Simulation summary

DFT-PBEsol predicts that C15 CsBi₂ (fixed RbBi₂ cell) (remark: doubtful: the k-mesh, or the interpolation on it, may be too coarse) has an electronic density of states near the Fermi level (within about 0.2 eV) of 0.723 states/eV per atom.

vdW-DF-cx gives ordered Ta₀.₅Nb₀.₅N (P-6m2, hexagonal) an electronic density of states near the Fermi level (within about 0.2 eV) of 0.192 states/eV per atom and an average Fermi velocity of 4.399 10⁵ m/s.

r2SCAN+rVV10 gives GeBiSbS₄ (R3m, rhombohedral) (fixed GeBiSbSe₄ cell) (remark: doubtful) an electronic density of states near the Fermi level (within about 0.2 eV) of 0.071 states/eV per atom.

DFT-r2SCAN gives GeSc₂Te₄ (R3m, rhombohedral) an electronic density of states near the Fermi level (within about 0.2 eV) of 0.189 states/eV per atom.

DFT-r2SCAN gives W₂N (ditungsten nitride) (R-3m, rhombohedral) an electronic density of states near the Fermi level (within about 0.2 eV) of 0.545 states/eV per atom and an average Fermi velocity of 3.986 10⁵ m/s.

DFT (LDA) predicts that IrCu₂Al (R3m, rhombohedral) has an electronic density of states near the Fermi level (within about 0.2 eV) of 0.449 states/eV per atom.

SCAN gives CaIr2As2 (I4/mmm) an electronic density of states near the Fermi level (within about 0.2 eV) of 0.358 states/eV per atom.

DFT-PBEsol gives Mn₂FeCo (Immm, orthorhombic) (remark: doubtful) an electronic density of states near the Fermi level (within about 0.2 eV) of 1.362 states/eV per atom and an average Fermi velocity of 2.288 10⁵ m/s.

DFT-PBE gives TaW₇ (C2/m, monoclinic) an electronic density of states near the Fermi level (within about 0.2 eV) of 0.384 states/eV per atom.

r2SCAN+SOC gives Hf₃Ge₂ (P4/mbm, tetragonal) an electronic density of states near the Fermi level (within about 0.2 eV) of 0.599 states/eV per atom.

DFT-PBE predicts that Rh (P63/mmc) has an electronic density of states near the Fermi level (within about 0.2 eV) of 1.558 states/eV per atom.

PBEsol+SOC gives AgSn₂ (Fm-3m, cubic) (remark: doubtful) an electronic density of states near the Fermi level (within about 0.2 eV) of 0.574 states/eV per atom and an average Fermi velocity of 9.540 10⁵ m/s.